First-principles data

## Ho4Ir7Ge6 (space group Im-3m)
DFT-r2SCAN results
color coordinate L*: 76
a* coordinate in CIELAB color space: -4
yellowness (b*): 0.00
chroma (C*ab): 4

## Sc6C2NS3 (space group C2/m)
DFT-r2SCAN results
color coordinate L*: 65
a* coordinate in CIELAB color space: -4
yellowness (b*): 2
chroma (C*ab): 5